Q: What does N12 give for Sc3Se2S2 (space group C2/m)?
A: The mean density of states in a window of roughly ±0.2 eV centred on EF is 0.289 states/eV per atom.

Q: What does PET-OMat-S (machine-learned potential) give for L21 GdPd2In (+1% biaxial strain in the (001) plane)?
A: The lowest optical-branch frequency at the BZ center (negative for an imaginary mode) is 49.97 1/cm.

Task: estimate the DFT-PBEsol result for CuBC4N4 (space group P-43m) (-3% uniaxial strain along [001]).
Answer: elastic strain energy 0.614 meV per atom and axial stress under uniaxial loading (tensile positive) -0.408 GPa

Q: What does DFT-r2SCAN give for Cs4BeAs2 (space group R-3m)?
A: The hole effective mass mh* harmonically averaged over directions is 1.305 m0.

Task: estimate the DFT-r2SCAN result for BeZn5S4Te2 (space group P3m1) (remark: without LO-TO splitting).
Answer: ω_max(Γ) 496 1/cm

Q: What does DFT-r2SCAN give for SrLa2Ga3 (space group P4/mmm)?
A: The mean density of states in a window of roughly ±0.2 eV centred on EF is 0.551 states/eV per atom.

Q: What does DFT-PBEsol give for Zr2Fe2Al (space group C2/m)?
A: The mean density of states in a window of roughly ±0.4 eV centred on EF is 0.907 states/eV per atom.

Experimentally, BaF2 (fluorite, Fm-3m) has a smallest direct gap of 11.0 eV (single crystal, Γ15-Γ1 interband transition, above exciton peak, reflection spectra).
Q: What does WC give for BaF2 (space group P-62m)?
A: The calculated lowest direct band-gap energy E_dir is 6.333 eV.

Task: estimate the DFT-PBEsol result for AgZrRuRh (space group F-43m).
Answer: atomic volume 15.9 A^3/atom

Q: What does DFT-r2SCAN give for RbZnLuBr6 (space group P312)?
A: The hole effective mass mh* harmonically averaged over directions is 1.771 m0.

Task: estimate the DFT (LDA) result for BaSn2S3 (space group I4/mmm) (remark: doubtful: the gap is so narrow that the bands may be inverted).
Answer: effective mass of electrons 0.10 m0

Q: What does DFT-HSE06 give for ordered Si0.5Ge0.125Sn0.375 (space group Cmm2) (remark: without LO-TO splitting)?
A: The ω_max(Γ) is 439 1/cm.

Q: What does DFT-HSE06 give for CdMg3S2Te2 (space group Pm) (+0.75% biaxial strain in the (001) plane)?
A: The calculated E_gap is 1.89 eV.

Task: estimate the DFT-HSE06 result for Pb3CdSe2Te2 (space group R3m).
Answer: calculated E_gap 0.94 eV

Q: What does DFT-r2SCAN give for V3GaO8 (space group Cm) (-1.2% uniaxial strain along [010])?
A: The maximum local spin moment is 0.761 Bohr magnetons, the elastic strain energy is 1.179 meV per atom and the axial stress under uniaxial loading (tensile positive) is -2.839 GPa.

Task: estimate the DFT-r2SCAN result for NaAgF2 (space group P21/m) (+1% uniaxial strain along [100]).
Answer: static relative permittivity 8.7

Task: estimate the DFT-HSE06 result for Cs2RbAsF6 (space group Fm-3m) (+0.8% uniaxial strain along [110]).
Answer: atomic volume 21.5 A^3/atom

Task: estimate the DFT-r2SCAN result for Rb2Cu2SeTe (space group P-6m2) (remark: without LO-TO splitting).
Answer: ω_max(Γ) 204 1/cm

Task: estimate the DFT-PBEsol result for Sc2LaBiO6 (space group Cc).
Answer: Hill shear modulus 63.23 GPa, Hill-averaged Young's modulus 160.2 GPa, highest Γ-point phonon frequency of the simulation cell 679.9 1/cm, E_mix (ref. ScBiO3 and ScLaO3, both Cc) 11.29 meV per atom, isotropic Poisson ratio (VRH) 0.267 and isotropic aggregate VP 5.485 km/s

Q: What does DFT-r2SCAN give for SrAl2S4 (space group I422) (remark: doubtful: two programs disagree under PBEsol)?
A: The hole effective mass mh* harmonically averaged over directions is 1.381 m0.

Task: estimate the DFT-PBEsol result for K2Li2SeTe (space group P4mm) (-2.4% uniaxial strain along [110]).
Answer: atomic volume 26.1 A^3/atom

Measurements on unstrained GeO2 (phase not stated) find a static permittivity of 7.44 (in the basal plane, 298 K, infrared).
Q: What does DFT-PBEsol give for α-cristobalite GeO2 (-1% biaxial strain in the (100) plane)?
A: The static relative permittivity is 5.8.

Task: estimate the DFT-PBEsol result for Au3N (space group Pm-3m) (remark: doubtful: the gap is so narrow that the bands may be inverted).
Answer: hole effective mass mh* harmonically averaged over directions 0.131 m0

Task: estimate the rVV10 result for CaMgVI6 (space group P312).
Answer: maximum local spin moment 2.728 Bohr magnetons